Calculations on the reaction Ru(acac)2(CO)2(g) + 6 HCOOH(g) → Ru(s) + 18 CO(g) + 13 H2(g) (acac: acetylacetonate) with CCSD(T) with measured sublimation enthalpies yield a reaction enthalpy at 298 K of 13.79 eV.
With ωB97M-V with measured sublimation enthalpies, we obtain for the reaction Rh(MeCp)(chd)(g) + 24 H2O(g) → Rh(s) + 12 CO2(g) + 63/2 H2(g) (chd: 1,3-cyclohexadiene) (remark: this method missed its lab check) a reaction enthalpy at 298 K of 9.40 eV.
With CCSD(T) with measured sublimation enthalpies, we obtain for the reaction Ir(C2H4)2(acac)(g) + 1/2 chd(g) → Ir(s) + Hacac(g) + 1/2 C6H6(g) + 2 C2H4(g) (Hacac: acetylacetone (enol), acac: acetylacetonate, chd: 1,3-cyclohexadiene) a reaction enthalpy at 298 K of -0.35 eV.
Calculations on the reaction MoO2Cl2(g) + 4 BH3(g) → Mo(s) + 2 BH2Cl(g) + 2 BH2OH(g) + H2(g) with ωB97M(2) with measured sublimation enthalpies (remark: the same calculation in ωB97M-V missed its lab check) yield a reaction enthalpy at 298 K of -4.74 eV.
Calculations on the reaction 3 Ir(EtCp)(cod)(g) + 5/3 Si3H8(g) → Ir3Si5(s) + 3 cyclo[C(CHCH3)CHCHCHCH](g) + 3 CHCCCH(g) + 6 C2H2(g) + 103/6 H2(g) (cod: 1,5-cyclooctadiene) with ωB97M(2) with measured sublimation enthalpies and rev-vdW-DF2's formation energy of the solid (remark: the same calculation in ωB97M-V missed its lab check) yield a reaction enthalpy at 298 K of 26.66 eV.
Calculations on the reaction Mo((CH3)3CN)2(N(CH3)2)2(g) + 2 SiH3N(CH3)2(g) → MoSi2(s) + 2 CH3C(CH2)CH3(g) + 4 CH3NCH2(g) + 6 H2(g) + N2(g) with ωB97M(2) with measured sublimation enthalpies and rev-vdW-DF2's formation energy of the solid (remark: the same calculation in ωB97M-V missed its lab check) yield a reaction enthalpy at 298 K of 3.64 eV.
Calculations on the reaction RhH(PF3)4(g) + SiHCl3(g) + 1/2 H2(g) → RhSi(s) + 4 PF3(g) + 3 HCl(g) with CCSD(T) with measured sublimation enthalpies and rev-vdW-DF2's formation energy of the solid yield a reaction enthalpy at 298 K of 2.40 eV.
With ωB97M-V with measured sublimation enthalpies and rev-vdW-DF2's formation energy of the solid, we obtain for the reaction Rh(CH2CHCH2)3(g) + 1/2 [Al(N(CH3)2)3]2(g) → RhAl(s) + 3 CH3CHCH2(g) + 3 HCN(g) + 3 CH4(g) (remark: this method missed its lab check) a reaction enthalpy at 298 K of 0.17 eV.
With CCSD(T) with measured sublimation enthalpies and rev-vdW-DF2's formation energy of the solid, we obtain for the reaction Ir(acac)(CO)2(g) + AlH(CH3)2(g) → IrAl(s) + CH3C(O)CHCCH2(g) + 1/3 CH3CCH(g) + 3 CO(g) + 10/3 H2(g) (acac: acetylacetonate) a reaction enthalpy at 298 K of 2.58 eV.
Calculations on the reaction NiCp(NO)(g) + 4 SiH3Cl(g) → NiSi2(s) + 1/3 CpH(g) + 2 SiCl2(g) + 2/3 C2H2(g) + HCN(g) + CO(g) + 19/3 H2(g) with ωB97M-V with measured sublimation enthalpies and rev-vdW-DF2's formation energy of the solid (remark: this method missed its lab check) yield a reaction enthalpy at 298 K of 0.92 eV.
With ωB97M(2) with measured sublimation enthalpies and rev-vdW-DF2's formation energy of the solid, we obtain for the reaction Co(acac)3(g) + Si2Cl6(g) + 15/2 H2(g) → CoSi2(s) + 2 CH2CO(g) + 5 C2H4(g) + CO(g) + 6 HCl(g) + 3 H2O(g) (acac: acetylacetonate) (remark: the same calculation in ωB97M-V missed its lab check) a reaction enthalpy at 298 K of 8.63 eV.
Calculations on the reaction IrH(PF3)4(g) + 1/2 Si2H6(g) → IrSi(s) + 4 PF3(g) + 2 H2(g) with ωB97M(2) with measured sublimation enthalpies and rev-vdW-DF2's formation energy of the solid (remark: the same calculation in ωB97M-V missed its lab check) yield a reaction enthalpy at 298 K of 1.47 eV.
With ωB97M(2) with measured sublimation enthalpies and rev-vdW-DF2's formation energy of the solid, we obtain for the reaction 3 RhCl(PF3)2(g) + 11 SiH3Cl(g) → Rh3Si4(s) + 6 PF3(g) + 7 SiCl2(g) + 33/2 H2(g) (remark: the same calculation in ωB97M-V missed its lab check) a reaction enthalpy at 298 K of 1.70 eV.
With CCSD(T) with measured sublimation enthalpies and rev-vdW-DF2's formation energy of the solid, we obtain for the reaction 2 Ru(C6H6)(chd)(g) + 3 SiH4(g) → Ru2Si3(s) + 2 C6H6(g) + 6 C2H2(g) + 8 H2(g) (chd: 1,3-cyclohexadiene) a reaction enthalpy at 298 K of 6.98 eV.
With ωB97M(2) with measured sublimation enthalpies and rev-vdW-DF2's formation energy of the solid, we obtain for the reaction Ti(C6H6)2(g) + 2 SiH3N(CH3)2(g) → TiSi2(s) + 2 C6H6(g) + 2 CH3NCH2(g) + 4 H2(g) (remark: the same calculation in ωB97M-V missed its lab check) a reaction enthalpy at 298 K of 0.75 eV.
With ωB97M-V with measured sublimation enthalpies, we obtain for the reaction 1/2 Co2(CO)8(g) → Co(s) + 4 CO(g) (remark: this method missed its lab check) a reaction enthalpy at 298 K of 0.33 eV.